When SrSnO₃/SrHfO₃, strained to SrSnO₃ (001) is calculated with a dielectric-dependent hybrid + spin-orbit coupling (remark: this method failed a lab check: barrier for electrons), the conduction-band edge of SrHfO₃ above that of SrSnO₃ is 2.26 eV. When Pt(111)/V₂AlC(0001) is calculated with r²SCAN+rVV10, the ideal work of separation (W_sep) is 6.85 J/m², the shortest nearest-neighbour distance across the interface is 2.63 Å and the contact potential difference Φ(Pt) − Φ(V₂AlC) is 0.826 eV. When a SmSF(001)/KMgF₃(100) stack is calculated with r²SCAN+rVV10 with HSE06 band edges (remark: 4f levels left out), the valence-band edge of SmSF above that of KMgF₃ is 2.09 eV and the conduction-band edge of SmSF above that of KMgF₃ is -5.67 eV. When a NiAl(110) coating on Nb₂C(0001) is calculated with r²SCAN+rVV10, the separation work is 4.29 J/m², the effective work of adhesion min(W_sep, 2γ_metal) is 4.00 J/m², the contact angle is 0 deg and the interfacial spacing d is 2.19 Å. We ran r2SCAN on Ruddlesden–Popper Ba₃Sn₂O₇ and found that its calculated bandgap energy is 2.62 eV. When a Ge₂Sb₂Te₅(0001)/SrS₂(100) stack is calculated with r²SCAN+rVV10 with HSE06 band edges, the valence-band edge of Ge₂Sb₂Te₅ above that of SrS₂ is 0.352 eV and the conduction-band edge of Ge₂Sb₂Te₅ above that of SrS₂ is -1.69 eV. We ran r²SCAN+rVV10 on an In(101) coating on N-terminated ε-TaN-type TaN(11−21) and found that its separation work is 1.42 J/m², its effective work of adhesion min(W_sep, 2γ_metal) is 1.03 J/m², its contact angle is 0 deg and its interfacial spacing d is 1.88 Å. We ran r²SCAN+rVV10 on an Au(001) coating on S-terminated Ti₂SC(0001) and found that its separation work is 1.44 J/m², its effective work of adhesion min(W_sep, 2γ_metal) is 1.44 J/m², its contact angle is 88.0 deg and its interfacial spacing d is 2.42 Å.